Calculated properties

binary-encounter-Bethe (BEB) theory on Hartree-Fock orbitals with an ωB97M-V threshold predicts that gaseous MoBr(CO) (name: bromo(carbonyl)molybdenum) (remark: not checked against measurements; Hartree-Fock's electronic state may differ from DFT's) has a total electron ionization cross section at 70 eV of 11.9 Å², a total electron ionization cross section at 100 eV of 11.5 Å², a total electron ionization cross section at 200 eV of 9.02 Å², a total electron ionization cross section at 500 eV of 5.30 Å² and a total electron ionization cross section at 1000 eV of 3.21 Å².
RPA@PBEsol//r2SCAN+rVV10 predicts that pyridine adsorbed on Mo(110), with half a layer of O in threefold hollows (2×1) (0.89 intact molecules per nm²) (remark: not checked against measurements) has a binding energy to the surface (negative if bound) of -1.04 eV.
ωB97X-D3(BJ) predicts that gaseous Rh(allyl)⁺ (doublet, cation of: (allyl)rhodium) has a Hirshfeld charge of the rhodium atom of 0.68 e, a Hirshfeld charge of the allyl group of 0.32 e, an unpaired spin population on rhodium from Hirshfeld analysis of 1.01 and a Hirshfeld spin population on the allyl ligand of -0.01.
LAK on r2SCAN geometries gives an O atom (neighbours Zn at 1.99 Å (which has 4 O), In at 2.06 Å (4 O), In at 2.18 Å (6 O), In at 2.18 Å (6 O); 3.22 Å from the defect) at an O vacancy (charge +1; the missing O was bonded to 3 In and 1 Zn; nearest metals Zn at 2.0 Å, In at 2.1 Å, In at 2.6 Å, In at 3.1 Å and Zn at 3.6 Å) in non-crystalline In–Ga–Zn oxide with [In]:[Ga]:[Zn] = 4:2:3 (remark: not checked against measurements; a learned potential made the glass; it may ionize in a larger cell; this form is never the stable one in HSE06) an isotropic hyperfine interaction constant of the ¹⁷O nucleus of -37.9 MHz, a smallest-magnitude ¹⁷O A-tensor principal component of -30.9 MHz, a ¹⁷O HFC tensor principal value of intermediate magnitude of -31.2 MHz and a largest-magnitude principal value of the ¹⁷O hyperfine tensor of -51.7 MHz.
r2SCAN on r2SCAN+rVV10 geometries gives a surface Si atom (bonded to 3 N, and to N of the adsorbate; 1.3 Å below the adsorbate-free surface's top heavy atom) beside intact adsorbed Mo(NMe2)4 on amorphous Si3N4 with 4.3 NH2 and 4.3 NH per nm² (coverage 0.86 per nm²) (remark: one small patch, and a learned potential made the glass; the surface is metastable, as it has a lower form; partly dissociated, with a bond stretched by over 18%; a bond of the surface opens) a Bader atomic charge q(Si) in the electronic ground state of 3.06 e and a QTAIM charge of Si in the presence of the core hole, including the hole's charge of 2.95 e.
r2SCAN+rVV10 predicts that Dy-doped monoclinic HfO2 (P21/c) with Dy on 12.5% of cation sites and charge-compensating vacancies on 3.12% of O sites (relaxed lattice parameters and positions (zero stress), one Hf28Dy4O62 SQS, no configurational averaging) has a theoretical density of 9.842 g/cc and an effective polar phonon frequency of 334 cm^-1.
optB88-vdW//rev-vdW-DF2 predicts that C2H4* → 2 CH2* on Al/Ni-terminated NiAl(110) (remark: the same calculation in rev-vdW-DF2 missed its lab check) has a reaction barrier measured from the adsorbed reactant of 1.33 eV and a transition-state energy relative to the gas-phase reactant of 0.89 eV.
transition-state theory on rev-vdW-DF2//r2SCAN+rVV10 predicts that tricarbonyl(trimethylenemethane)ruthenium adsorbed on a full inhibitor layer of butanethiol (bound by BuSH + OH* → C4H9S* + H2O; 3.1 per nm²) on amorphous Ta2O5 with 4.7 OH per nm² (1.27 nm² cell, gas at 10 Pa) (remark: not checked against measurements; one patch of a glass that a learned potential made; the slab has a lower form; with estimated vibrations) has a base-10 logarithm of the equilibrium fractional coverage of the intact adsorbate at 250 °C, without reactions of -9.1.
GGA-PBEsol predicts that Ge-substituted Pca2₁ ZrO2, 6.25% of cation sites (film orientation (111), biaxial strain 0%, alloy model: one Zr30Ge2O64 SQS, domain state: single, tensor axes: 1 = long axis, 3 = P direction from the fluorite reference) (remark: not checked against measurements) has an e33 of -1.87 C/m2, an e31 of -2.22 C/m2, an e32 of -2.10 C/m2, an e15 of -0.40 C/m2 and an e24 of 0.95 C/m2.
r2SCAN+rVV10//rev-vdW-DF2 predicts that the reaction NH3* + F* → NH2* + HF* on the Al/Ir-terminated IrAl(110) surface (remark: the same calculation in rev-vdW-DF2 missed its lab check; a lower minimum lies just before the saddle) has an E_act vs. separately adsorbed reactants of 1.12 eV.
HSE gives the C_i–As_Si pair in elemental silicon (charge 0, spin 1/2, about Cs symmetry, nucleus: Si with 4 Si at 2.35 to 2.36 Å, 5.38 Å from the atom with the most spin, mean of 2 alike) (remark: sensitive to the k-mesh) a net spin within the atom's Voronoi cell of 0.010 electrons, a s contribution to the site's PAW-sphere spin magnetisation of 0.001 electrons and a p-orbital spin population in the atom's PAW sphere of 0.003 electrons.
r2SCAN+rVV10 gives a surface O atom (bonded to Si, and to Si of the adsorbate; level with the adsorbate-free surface's top heavy atom) beside the adsorbed product of the step O-SiH(NMe2)2* + H → O-SiH(NMe2)(NMeCH2)* + H2 (earlier: SiH(NMe2)3 binds at O-H and loses NMe2 as HNMe2) on α-cristobalite SiO2(101) surface with 4.9 single silanol groups per nm² (surface concentration Γ = 0.61 nm⁻²) (remark: the product may have lower forms) a d(O–Si) of 1.61 Å and an interatomic distance of the O-Si bond (substrate to adsorbate) of 1.64 Å.
harmonic transition-state theory on optB88-vdW//rev-vdW-DF2 gives the reaction TiCpCl3* + Al(CH3)2Cl* → TiCpCl2* + Al(CH3)2Cl2* on Al-terminated γ-TiAl(110) (remark: the same calculation in rev-vdW-DF2 missed its lab check on barriers; the program warned about an electronic state; only an estimate, as no saddle converged; further bonds break past the saddle) a log10 of the reverse rate constant in s⁻¹ at 300 °C, per site at unit coverages of 2.3.
r2SCAN ΔSCF on r2SCAN+rVV10 geometries predicts that a C atom (in CHO2; bonded to H and 2 O) of reacted HCOOH (split into CHO2 (on Mg) and H (on O)) on MgO(100) (clean surface) (surface concentration Γ = 0.71 nm⁻²) (remark: not checked against measurements; other products may be lower; less sure, as electrons probably drifted into a level that the hole pulls down) has a ΔEb(C 1s) relative to the C site with bonds to H and 2 O in an isolated HCOOH molecule of -2.93 eV and a final-state (screening) part of the C 1s shift (relative to C bonded to H and 2 O in gaseous HCOOH) of -1.79 eV.
r2SCAN+rVV10 with PBEsol's Born charges and ε∞ predicts that perovskite (SrTiO3)_4 containing 3 substitutional Ba at Sr positions (lowest arrangement found, (001) film clamped to the lattice of SrVO3, space group P4mm, pseudocubic axes a ≤ b, single domain at 0 K and fixed strain) (remark: this method missed its lab check; functionals give different forms of the perovskite cell; for one orientation of the dopants; the cell is polar, so this may be a frozen ferroelectric's response; omits the quantum motion that keeps real SrTiO3 non-polar) has an effective dielectric constant perpendicular to the film plane over a ±1 MV/cm field range of 18.3, an out-of-plane induced polarization at 1 MV/cm (stiffer sense) of 1.52 μC/cm2 and a volumetric energy storage density (ESD) at 1 MV/cm across the film thickness in the stiffer bias polarity of 0.75 J/cm³.
DD-RSH-CAM gives Se_Te in α-germanium(II) telluride (remark: this method missed its lab check) a sole stable charge state of 0.00 e.
ωB97M-V//ωB97X-D3(BJ) gives gaseous BHMe (name: hydrido(methyl)boron) (remark: not checked against measurements) a vertical ionization potential of 7.88 eV, an electron affinity (adiabatic) of 0.05 eV and a vertical electron detachment energy of the anion of 0.32 eV.
ωB97M-V//PBE0-D3(BJ) gives the gas-phase reaction Y(NMe2)3 + NH3 → Y(NH2)(NMe2)2 + HNMe2 (remark: not checked against measurements) an enthalpy of reaction at 298 K of -5.2 kJ mol⁻¹, a ΔG_rxn at 298 K and 1 bar of -12 kJ mol⁻¹, a ΔG_rxn at 500 K and 1 bar of -18 kJ mol⁻¹ and a ΔG_rxn at 700 K and 1 bar of -24 kJ mol⁻¹.
r2SCAN+rVV10 predicts that one Ir atom on a perfect, vacancy-free 1T-ZrS2 ML sheet (freestanding) (TS for passing through the sheet) has a deformation energy of the sheet of 3.22 eV.
r2SCAN on HSE06 geometries gives Cl_O in m-zirconium(IV) oxide (charge 0, spin 1/2, on the O site with 3 Zr at a mean 2.09 Å, about C1 symmetry, nucleus: Zr with 7 O at 2.03 to 2.32 Å, 4.02 Å from the atom with the most spin) (remark: hardly checked against measurements for such a metal; much of the isotropic part may be the PAW potential's error; the isotropic part is numerically unsure by about 3 MHz; the orbital term is left out, and may be large; the isotropic part lacks core polarization; in a test radical the isotropic part was over 25% off the all-electron value) a ⁹¹Zr isotropic hyperfine coupling constant of 4.73 MHz.
PBE0-D3(BJ) predicts that gaseous Sc(tfac)3 (tfac: trifluoroacetylacetonato) has a molecular dipole of 3.70 D, a HOMO energy, E_HOMO of -7.38 eV, a theoretical HOMO–LUMO gap of 4.92 eV, a zero-point correction of 709.3 kJ mol⁻¹, a S⦵(298 K) of 858 J/(mol K) and a calculated harmonic wavenumber of the strongest IR absorption band of 1678 cm^-1.
r2SCAN-D4//ωB97X-D3(BJ) predicts that the gas-phase dissociative electron attachment e⁻ + AcOtBu → (CH3)3COCO + CH3⁻ (parent molecule: tert-butyl acetate) (remark: not checked against measurements) has a 0 K thermochemical limit for the reaction of 3.73 eV.
rev-vdW-DF2 on r2SCAN+rVV10 geometries predicts that one S atom on free-standing pristine monolayer h-BN (remark: barely checked against measurements) has an E_bind at the global-minimum site (free-atom reference, bound states positive) of 0.97 eV.
PBE0-D3(BJ)//ωB97X-D3(BJ) predicts that the gas-phase electron-impact dissociative ionization ReF5 + e⁻ → F⁺ + ReF4 + 2e⁻ (remark: not checked against measurements) has a 0 K thermochemical limit for the reaction of 21.41 eV.
transition-state theory on ωB97M-V//r2SCAN+rVV10 predicts that the reaction O-[C3H9Si]* + Ru(EtCp)2 → O-Ru(EtCp)* + [C3H9Si]EtCp (Ru(EtCp)2 = bis(ethylcyclopentadienyl)ruthenium) at a full inhibitor layer of (dimethylamino)trimethylsilane (bound by SiMe3(NMe2) + H* → SiC3H9* + C2H7N; 2.7 per nm²), less one molecule per cell, on amorphous Al2O3 with 7.2 OH/nm² (cell footprint 1.11 nm², gas pressure set to 10 Pa) (remark: not checked against measurements; one patch of a glass that a learned potential made; the slab has a lower form; with estimated vibrations) has a log10 of the net rate per site in s⁻¹ at 150 °C, for this reaction in the absence of competing ones of -41.1, a log10 of the net rate per site in s⁻¹ at 250 °C, for this reaction in the absence of competing ones of -32.6 and a log10 of the net rate per site in s⁻¹ at 350 °C, for this reaction in the absence of competing ones of -26.8.
r2SCAN+rVV10 gives the ligand transfer F* + AlCl3 → Cl* + AlFCl2, which hands Cl to a top Ga atom (originally bonded to 3 F and 2 O) on fluorinated β-Ga2O3(010), with 11.6 F per nm² (1.37 nm² cell) (remark: the surface is metastable, as it has a lower form) a ZPE correction to the activation energy from the adsorbed state of 0.00 eV, a zero-point correction to the apparent activation barrier, measured from the separated reactants of 0.05 eV, a ΔZPE of adsorption before reaction of 0.04 eV and a zero-point energy correction to the reaction energy, from separated reactants to separated products of 0.01 eV.
HSE gives interstitial O in loosely packed, low-density amorphous InGaZnO4 (5.53 g/cm³) (site that forms a peroxide in charge state 0, with one O bonded to Zn at 1.96 Å and In at 2.13 Å and the other to In at 2.18, 2.24 and 2.33 Å, EF at the CBM, relative to ½O2) (remark: a learned potential made the glass; not checked against measurements, and a related check on crystals missed; one site in one model; includes a lasting rearrangement of the glass) an energy of formation for charge state -2 of -0.89 eV.
HSE06 on r2SCAN geometries gives ZnO:Ge (P63mc, [Ge] = 2.6×10²¹ cm⁻³, 6.25% of Zn sites) (periodically doped with neutral impurities, r2SCAN cell parameters from before doping, excluding SOC) (remark: not checked against measurements) a theoretical mean energy of the Ge s level in the gap (above the valence band edge) of 1.30 eV, a theoretical bottom of the Ge s level in the gap (above the valence band edge) of 1.25 eV, a theoretical top of the Ge s level in the gap (above the valence band edge) of 1.45 eV, a filling of the Ge s level in the gap of 100 % and a share on Ge of the Ge s level in the gap of 29 %.
optB88-vdW//r2SCAN+rVV10 gives an inhibitor layer of methoxytrimethylsilane (bound by SiMe3(OMe) + H* → SiC3H9* + CH4O) on amorphous HfO2 with 6.7 OH/nm² (simulation cell cross-section 1.19 nm²) (remark: r2SCAN+rVV10 missed its lab check on layers' densities and losses; one patch of a glass that a learned potential made) a reaction energy per additional molecule on increasing the coverage from 0 to 0.8 nm⁻² of -0.48 eV, a reaction energy per additional molecule on increasing the coverage from 0.8 to 1.7 nm⁻² of -0.58 eV, a reaction energy per additional molecule on increasing the coverage from 1.7 to 2.5 nm⁻² of -0.27 eV and a reaction energy per additional molecule on increasing the coverage from 2.5 to 3.3 nm⁻² of -0.07 eV.
GGA-PBEsol predicts that w-AlN:(Hf,C) with Hf substituting 8.33% of cations and C substituting 8.33% of anions (relaxed lattice parameters and positions (zero stress), one Al44Hf4C4N44 SQS, no configurational averaging) has a κ⊥ (static, perpendicular to c, fixed strain) of 9.18 and a static dielectric constant parallel to c at constant strain, ε∥^S of 14.23.
HSE predicts that F on C's site next to interstitial N in 4H-SiC in P63mc (4H polytype, charge +1, spin 1/2, on the hexagonal site of C, about Cs symmetry, nucleus: C with 4 Si at 1.87 to 1.90 Å, 2.53 Å from the atom with the most spin) (remark: a lower, rearranged state exists) has a ¹³C isotropic hyperfine parameter a_iso of 32.4 MHz, an anisotropic ¹³C HFC A_aniso (A∥ = A_iso + 2A_aniso) of 9.54 MHz, a net spin within the atom's Voronoi cell of 0.085 electrons, a s contribution to the site's PAW-sphere spin magnetisation of 0.006 electrons and a p-orbital spin population in the atom's PAW sphere of 0.050 electrons.
PBEsol on r2SCAN geometries predicts that the model's only N atom bonded to five Ta and one Al in the electrode in a stack of amorphous Al2O3 film with TaN(001) top and bottom electrodes and 4.8 × 10¹⁴ cm⁻² of extra oxygen (remark: atoms' shifts narrowly missed their lab check; one small model of the interface; the stack has a lower, rebuilt form) has a N 1s binding-energy shift without final-state screening, taking the mean line inside the electrode as zero of -0.61 eV.